Computed values

rhombohedral NiBrI [R3m]
functional: rev-vdW-DF2
a: 3.797 Å
unit-cell edge length c: 18.35 Å
density ρ: 5.774 g cm⁻³
nearest-neighbor distance averaged over all atoms: 2.618 Å
shortest Ni nearest-neighbour distance: 2.590 Å
maximum distance from Ni to its first-shell neighbors: 2.673 Å

spinel ZnGa2O4 [Fd-3m]
functional: GGA-PBEsol
a: 8.340 Å
density ρ: 6.157 g cm⁻³
nearest-neighbor distance averaged over all atoms: 1.976 Å
lab value: a = 8.37 Å (spinel), density = 6.15 g/cm³

orthorhombic YAl2N3 (yttrium aluminum nitride) [Cmc21], uniaxially strained by +1% along [010]
functional: GGA-PBEsol
a: 10.08 Å
b-axis lattice constant: 5.805 Å
unit-cell edge length c: 5.092 Å
density ρ: 4.121 g cm⁻³
nearest-neighbor distance averaged over all atoms: 1.951 Å
shortest Y nearest-neighbour distance: 2.250 Å

monoclinic Ba2SrTi3O9 (barium strontium titanium oxide) [Pm]
functional: GGA-PBEsol
a: 3.969 Å
b-axis lattice constant: 3.931 Å
unit-cell edge length c: 11.90 Å
density ρ: 5.812 g cm⁻³
nearest-neighbor distance averaged over all atoms: 2.061 Å
cell angle beta (conventional cell): 90.17 deg